First-principles data

| Formula | Symmetry | Theory | Result |
|---|---|---|---|
| Ca3Y5S8 | R-3m | r2SCAN | interband ε2 (0.5 eV) 30; interband ε2 (0.75 eV) 15; interband ε2 (1 eV) 6.5; interband ε2 (1.25 eV) 2.7; interband ε2 (1.5 eV) 1.4; interband ε2 (2 eV) 1.0 |
| TiFe2B4 | Immm | r2SCAN | interband ε2 (3 eV) 13; interband ε2 (5 eV) 9.5 |
| Ba4SbAs2 | I-42d | r2SCAN+rVV10 | interband ε2 (3 eV) 6.5; interband ε2 (5 eV) 8.9 |
| TiTaMnFe | F-43m | r2SCAN | interband ε2 (0.5 eV) 22; interband ε2 (0.75 eV) 14; interband ε2 (1 eV) 14; interband ε2 (1.25 eV) 19; interband ε2 (1.5 eV) 25; interband ε2 (2 eV) 34 |
| Zr2PtGa | P2_1/m | r2SCAN | interband ε2 (3 eV) 11; interband ε2 (5 eV) 10 |
| Y6Sn2BiTe3 | C2/m | r2SCAN+rVV10 | interband ε2 (3 eV) 9.4; interband ε2 (5 eV) 8.7 |
| Ti4AlCN2 | P6_3/mmc | r2SCAN | interband ε2 (0.5 eV) 36; interband ε2 (0.75 eV) 25; interband ε2 (1 eV) 34; interband ε2 (1.25 eV) 66; interband ε2 (1.5 eV) 25; interband ε2 (2 eV) 22 |
| LaCrGe3 | P6_3/mmc | r2SCAN | interband ε2 (0.5 eV) 36; interband ε2 (0.75 eV) 26; interband ε2 (1 eV) 21; interband ε2 (1.25 eV) 23; interband ε2 (1.5 eV) 25; interband ε2 (2 eV) 28 |